The (110) facet of Sr₂MgSn (Fm3̄m, no. 225) (14.2 Å thick layer) was studied in DFT-LDA, where its electron work function equals 3.28 eV. Within GGA-PBEsol, a neutral Mg-on-Sc antisite in MgScZr₂ (Pmm2, no. 25) (calculated in a cell of 32 atoms) is found to have a near-Fermi-level density of states (DOS, window half-width ≈ 0.4 eV) of 1.092 states/eV per atom.